Simulation summary

[r²SCAN (Freysoldt)] polar HfO2 with an O3c vacancy next to Zr and Al (Δμ(O) = −2 eV) (remark: Fermi level 2 eV below the conduction edge): formation energy = 3.77 eV